DFT results

clean TiN(100) surface, reaction MoF6 → MoF5* + F* at a full inhibitor layer of bis(dimethylamino)dimethylsilane (bound by SiMe2(NMe2)2 → SiC4H12N* + C2H6N*; 1.1 per nm²), less one molecule per cell,, 1.78 nm² periodic slab, gas held at 10 Pa by transition-state theory on optB88-vdW//r2SCAN+rVV10 (remark: not checked against measurements; a higher saddle may lie on the way; the rate leaves out the wait in a deeper state, so may be far too fast; with estimated vibrations) => log10 of the net rate per site in s⁻¹ at 250 °C, ignoring competing reactions 4.2, log10 of the net rate per site in s⁻¹ at 400 °C, ignoring competing reactions 4.1, log10 of the net rate per site in s⁻¹ at 550 °C, ignoring competing reactions 4.1
model SiOCH: methylated a-SiO2, 2.8 Si-CH3 nm⁻², 1.4 OH nm⁻², reaction O-H* + SiMe3(NMe2) → O-SiMe3* + HNMe2 (SiMe3(NMe2) = (dimethylamino)trimethylsilane), 1.45 nm² periodic slab, gas held at 10 Pa by transition-state theory on r2SCAN+rVV10 (remark: this method missed its lab check on sticking probabilities; one patch of a glass that a learned potential made; the slab may have a lower form) => log10 of the net rate per site in s⁻¹ at 150 °C, ignoring competing reactions -0.4, log10 of the net rate per site in s⁻¹ at 250 °C, ignoring competing reactions -0.7, log10 of the net rate per site in s⁻¹ at 350 °C, ignoring competing reactions -1.0, log10 of the net rate per site in s⁻¹ at 450 °C, ignoring competing reactions -1.1
amorphous HfO2 with 6.7 OH/nm², reaction Ru(tmm)(CO)3 → Ru(tmm)(CO)2* + CO (Ru(tmm)(CO)3 = tricarbonyl(trimethylenemethane)ruthenium) at a full inhibitor layer of acetylacetone (enol) (bound by Hacac + OH* → C5H7O2* + H2O; 3.3 per nm²), 1.19 nm² periodic slab, gas held at 10 Pa by transition-state theory on ωB97M-V//r2SCAN+rVV10 (remark: not checked against measurements; from a constrained structure, not a true saddle; one patch of a glass that a learned potential made; the final products' energy is unknown; with estimated vibrations) => log10 of the net rate per site in s⁻¹ at 150 °C, ignoring competing reactions -44.3, log10 of the net rate per site in s⁻¹ at 250 °C, ignoring competing reactions -35.9, log10 of the net rate per site in s⁻¹ at 350 °C, ignoring competing reactions -30.2
bare Ru(0001) surface, reaction [C2H3O2]* + AlMe2(OiPr) → Me* + [C2H3O2]AlMe(OiPr)* (AlMe2(OiPr) = isopropoxodimethylaluminium) at a full inhibitor layer of acetic acid (bound by AcOH → C2H3O2* + ½ H2; 7.6 per nm²), less one molecule per cell,, 1.57 nm² periodic slab, gas held at 10 Pa by transition-state theory on rev-vdW-DF2//r2SCAN+rVV10 (remark: not checked against measurements; the product can fall back, so it assumes a further step that takes 1 s; with estimated vibrations) => log10 of the net rate per site in s⁻¹ at 150 °C, ignoring competing reactions 0.7, log10 of the net rate per site in s⁻¹ at 250 °C, ignoring competing reactions -0.2, log10 of the net rate per site in s⁻¹ at 350 °C, ignoring competing reactions -2.3
amorphous Si3N4 surface with 4.3 NH2 nm⁻² and 4.3 NH nm⁻², reaction N-H* + MoO2Cl2 → N-MoO2Cl* + HCl at a full inhibitor layer of benzotriazole (bound by benzotriazole + NH2* → C6H4N3* + NH3; 3.4 per nm²), 1.16 nm² periodic slab, gas held at 10 Pa by transition-state theory on rev-vdW-DF2//r2SCAN+rVV10 (remark: not checked against measurements; a higher saddle may lie on the way; an unconfirmed saddle; its edge-sharing tetrahedra may be unusually reactive; one patch of a glass that a learned potential made; other bonds change too; the by-product is still bonded; the slab has a lower form; with estimated vibrations) => log10 of the net rate per site in s⁻¹ at 250 °C, ignoring competing reactions -11.0, log10 of the net rate per site in s⁻¹ at 400 °C, ignoring competing reactions -8.7, log10 of the net rate per site in s⁻¹ at 550 °C, ignoring competing reactions -7.2
native cobalt oxide, modelled as wurtzite CoO(0001) with 5.7 bridging OH/nm², reaction O-H* + Hf(NMe2)4 → O-Hf(NMe2)3* + HNMe2 (Hf(NMe2)4 = tetrakis(dimethylamido)hafnium) at a full inhibitor layer of aniline (bound by aniline + OH* → C6H6N* + H2O; 3.6 per nm²), less one molecule per cell,, 1.40 nm² periodic slab, gas held at 10 Pa by transition-state theory on rev-vdW-DF2//r2SCAN+rVV10 (remark: not checked against measurements; other bonds change too; the reference layer relaxed to a lower form; this method nearly closes the oxide's gap; with estimated vibrations) => log10 of the net rate per site in s⁻¹ at 150 °C, ignoring competing reactions -7.5, log10 of the net rate per site in s⁻¹ at 250 °C, ignoring competing reactions -7.1, log10 of the net rate per site in s⁻¹ at 350 °C, ignoring competing reactions -6.8
bare Mo(110) surface, reaction MoO2(acac)2 → C10H13MoO6* + H* (by C-H scission; MoO2(acac)2 = bis(acetylacetonato)dioxomolybdenum) at a full inhibitor layer of (dimethylamino)trimethylsilane (bound by SiMe3(NMe2) → SiC5H14N* + ½ H2; 2.0 per nm²), 1.54 nm² periodic slab, gas held at 10 Pa by transition-state theory on r2SCAN+rVV10 (remark: not checked against measurements; a higher saddle may lie on the way; an unconfirmed saddle; the inhibitors move aside, over an unknown barrier; with estimated vibrations) => log10 of the net rate per site in s⁻¹ at 150 °C, ignoring competing reactions 4.2, log10 of the net rate per site in s⁻¹ at 250 °C, ignoring competing reactions 4.1, log10 of the net rate per site in s⁻¹ at 350 °C, ignoring competing reactions 4.1
amorphous MoO3 with 4.1 OH per nm² (a model of molybdenum's native oxide), reaction O-H* + HfCp2Cl2 → O-Hf(C5H5)2Cl* + HCl (HfCp2Cl2 = dichlorobis(cyclopentadienyl)hafnium), 1.46 nm² cell, gas at 10 Pa by transition-state theory on rev-vdW-DF2//r2SCAN+rVV10 (remark: this method missed its lab check on sticking probabilities; from a constrained structure, not a true saddle; one patch of a glass that a learned potential made; with estimated vibrations) => log10 of the net rate per site in s⁻¹ at 150 °C, ignoring competing reactions 4.1, log10 of the net rate per site in s⁻¹ at 250 °C, ignoring competing reactions 4.1, log10 of the net rate per site in s⁻¹ at 350 °C, ignoring competing reactions 4.0, log10 of the net rate per site in s⁻¹ at 450 °C, ignoring competing reactions 3.9
dimerized Si(100)-(2×1) surface saturated with one H atom per dimer atom, reaction Si-H* + Ru(C6H6)(chd) → Si-Ru(C6H6)(chd·H)* (Ru(C6H6)(chd) = (benzene)(1,3-cyclohexadiene)ruthenium), 1.18 nm² periodic slab, gas held at 10 Pa by transition-state theory on optB88-vdW//r2SCAN+rVV10 (remark: r2SCAN+rVV10 missed its lab check on sticking probabilities; a lower path may exist; the product can fall back, so it assumes a further step that takes 1 s; with estimated vibrations) => log10 of the net rate per site in s⁻¹ at 150 °C, ignoring competing reactions -10.2, log10 of the net rate per site in s⁻¹ at 250 °C, ignoring competing reactions -9.7, log10 of the net rate per site in s⁻¹ at 350 °C, ignoring competing reactions -10.5, log10 of the net rate per site in s⁻¹ at 450 °C, ignoring competing reactions -11.1
bare WC(0001), ending in W, reaction HfCl4 → HfCl3* + Cl*, 0.88 nm² cell, gas at 10 Pa by transition-state theory on rev-vdW-DF2//r2SCAN+rVV10 (remark: this method missed its lab check on sticking probabilities; a higher saddle may lie on the way; a lower, reacted state exists; an upper limit; no saddle was found; the adsorbed molecule has a nearly broken bond) => log10 of the net rate per site in s⁻¹ at 150 °C, ignoring competing reactions 4.2, log10 of the net rate per site in s⁻¹ at 250 °C, ignoring competing reactions 4.1, log10 of the net rate per site in s⁻¹ at 350 °C, ignoring competing reactions 4.1, log10 of the net rate per site in s⁻¹ at 450 °C, ignoring competing reactions 3.4
bare Cu(111) surface, reaction Hf(NO3)4 → HfN4O12* (with its ring open) at a full inhibitor layer of butanethiol (bound by BuSH → C4H9S* + ½ H2; 6.1 per nm²), 1.48 nm² periodic slab, gas held at 10 Pa by transition-state theory on optB88-vdW//r2SCAN+rVV10 (remark: not checked against measurements; a higher saddle may lie on the way; a product has no bond to the surface, and might desorb; a surface atom is drawn up, over an unknown barrier; an unconfirmed saddle; with estimated vibrations) => log10 of the net rate per site in s⁻¹ at 150 °C, ignoring competing reactions -18.8, log10 of the net rate per site in s⁻¹ at 250 °C, ignoring competing reactions -15.5, log10 of the net rate per site in s⁻¹ at 350 °C, ignoring competing reactions -14.3
hydroxylated m-ZrO2(-111) slab carrying 4.5 bridging OH per nm², reaction [C5H7O2]* + MoO2Cl2 → Cl* + [C5H7O2]MoO2Cl* at a full inhibitor layer of acetylacetone (enol) (bound by Hacac + OH* → C5H7O2* + H2O; 3.0 per nm²), less one molecule per cell,, 1.33 nm² periodic slab, gas held at 10 Pa by transition-state theory on optB88-vdW//r2SCAN+rVV10 (remark: not checked against measurements; the product can fall back, so it assumes a further step that takes 1 s; the reference layer relaxed to a lower form; with estimated vibrations) => log10 of the net rate per site in s⁻¹ at 250 °C, ignoring competing reactions -9.2, log10 of the net rate per site in s⁻¹ at 400 °C, ignoring competing reactions -10.5, log10 of the net rate per site in s⁻¹ at 550 °C, ignoring competing reactions -11.2
amorphous Al2O3 with 7.2 OH per nm², reaction SiH3Me → SiH2Me* + H* (SiH3Me = methylsilane), 1.11 nm² cell, gas at 10 Pa by transition-state theory on ωB97M-V//r2SCAN+rVV10 (remark: r2SCAN+rVV10 missed its lab check on sticking probabilities; includes a surface proton's move; one patch of a glass that a learned potential made; the product can fall back, so it assumes a further step that takes 1 s; the slab has a lower form; with estimated vibrations) => log10 of the net rate per site in s⁻¹ at 150 °C, ignoring competing reactions -18.1, log10 of the net rate per site in s⁻¹ at 250 °C, ignoring competing reactions -17.4, log10 of the net rate per site in s⁻¹ at 350 °C, ignoring competing reactions -16.9, log10 of the net rate per site in s⁻¹ at 450 °C, ignoring competing reactions -16.5
bare W(110) surface, reaction Hf(NMe2)4 → C8H23HfN4* + H* (by C-H scission; Hf(NMe2)4 = tetrakis(dimethylamido)hafnium) at a full inhibitor layer of 1-hexyne (bound by BuCCH → C6H9* + ½ H2; 5.4 per nm²), less one molecule per cell,, 1.48 nm² periodic slab, gas held at 10 Pa by transition-state theory on r2SCAN+rVV10 (remark: not checked against measurements; a product has no bond to the surface, and might desorb; assumes that the H is carried off; with estimated vibrations) => log10 of the net rate per site in s⁻¹ at 150 °C, ignoring competing reactions -17.3, log10 of the net rate per site in s⁻¹ at 250 °C, ignoring competing reactions -15.3, log10 of the net rate per site in s⁻¹ at 350 °C, ignoring competing reactions -13.9
clean C54-TiSi2(001), reaction Hf(NMe2)4 → C8H23HfN4* + H* (by C-H scission; Hf(NMe2)4 = tetrakis(dimethylamido)hafnium) at a full inhibitor layer of butanethiol (bound by BuSH → C4H9S* + H*; 5.1 per nm²), 1.57 nm² periodic slab, gas held at 10 Pa by transition-state theory on rev-vdW-DF2//r2SCAN+rVV10 (remark: not checked against measurements; a higher saddle may lie on the way; a product has no bond to the surface, and might desorb; an unconfirmed saddle; the slab has a lower form; with estimated vibrations) => log10 of the net rate per site in s⁻¹ at 150 °C, ignoring competing reactions -42.4, log10 of the net rate per site in s⁻¹ at 250 °C, ignoring competing reactions -35.7, log10 of the net rate per site in s⁻¹ at 350 °C, ignoring competing reactions -31.1